First-principles data

NbTl3Te4 (space group I-42m, No. 121) by r2SCAN+rVV10 => enthalpy of formation -0.26 eV atom⁻¹